DFT results

According to r2SCAN, marcasite FeS$_2$ has an energy spacing of the two uppermost valence bands of 0.08 eV.

At the r2SCAN level, NaPaP2 [R-3m] shows an energy spacing of the two uppermost valence bands of 0.30 eV.

At the r2SCAN+rVV10 level, orthorhombic K$_2$BeTe$_2$ [Ibam] shows an energy spacing of the two uppermost valence bands of 0.01 eV.

At the r2SCAN level, YAgSnSe3 [Cmcm] shows an energy spacing of the two uppermost valence bands of 0.00 eV.

According to r2SCAN+rVV10, monoclinic CsYTiSe$_4$ [P2$_1$/m] has an energy spacing of the two uppermost valence bands of 0.13 eV.

At the r2SCAN+rVV10 level, tetragonal Ba$_2$Ca$_2$Bi$_2$Se [I4/mmm] shows an energy spacing of the two uppermost valence bands of 0.00 eV.

At the r2SCAN level, monoclinic CaThSi$_2$O$_7$ [C2] shows an energy spacing of the two uppermost valence bands of 0.04 eV.

According to r2SCAN, orthorhombic Na$_2$RhH$_5$ [Pnma] has an energy spacing of the two uppermost valence bands of 0.00 eV.

According to r2SCAN+rVV10, C18H14N2O2S2 [P21/c] has an energy spacing of the two uppermost valence bands of 0.00 eV.

According to r2SCAN+rVV10, monoclinic Na$_2$SmTbSe$_4$ [P2/m] has an energy spacing of the two uppermost valence bands of 0.00 eV.

At the r2SCAN+rVV10 level, orthorhombic CsKPdS$_2$ [Imm2] shows an energy spacing of the two uppermost valence bands of 0.62 eV.

At the r2SCAN level, alpha-AgSbS2 [C2/c] shows an energy spacing of the two uppermost valence bands of 0.09 eV.

According to r2SCAN, orthorhombic La$_2$SnS$_5$ [Pbam] has an energy spacing of the two uppermost valence bands of 0.11 eV.

According to r2SCAN, orthorhombic NaMg$_2$InF$_8$ [Cmmm] has an energy spacing of the two uppermost valence bands of 0.00 eV.

At the r2SCAN+rVV10 level, trigonal Nb$_3$SI$_3$Br$_3$Cl [P3m1] shows an energy spacing of the two uppermost valence bands of 0.00 eV.

At the r2SCAN+rVV10 level, rhombohedral CsBiSe$_2$ [R$\bar{3}$m] shows an energy spacing of the two uppermost valence bands of 0.39 eV.

At the r2SCAN+rVV10 level, trigonal Cs$_2$SnO$_{12}$H$_6$ [P$\bar{3}$] shows an energy spacing of the two uppermost valence bands of 0.00 eV.

At the r2SCAN level, trigonal KTlZnF$_6$ [P$\bar{3}$1c] shows an energy spacing of the two uppermost valence bands of 0.00 eV.

According to r2SCAN, monoclinic AgAuS$_2$ [P2$_1$/c] has an energy spacing of the two uppermost valence bands of 0.37 eV.

At the r2SCAN+rVV10 level, rhombohedral K$_3$Li$_3$MgBr$_8$ [R$\bar{3}$m] shows an energy spacing of the two uppermost valence bands of 0.00 eV.

At the r2SCAN+rVV10 level, monoclinic Rb$_3$PmSb$_2$Te$_6$ [C2/m] shows an energy spacing of the two uppermost valence bands of 0.15 eV.

At the r2SCAN+rVV10 level, triclinic C$_{14}$H$_{17}$BrCl$_2$N$_2$S [P$\bar{1}$] shows an energy spacing of the two uppermost valence bands of 0.00 eV.

According to r2SCAN, orthorhombic Ca$_4$N$_2$S [Cmcm] has an energy spacing of the two uppermost valence bands of 0.00 eV.

At the r2SCAN+rVV10 level, triclinic Li$_2$PbCeCl$_8$ [P$\bar{1}$] shows an energy spacing of the two uppermost valence bands of 0.34 eV.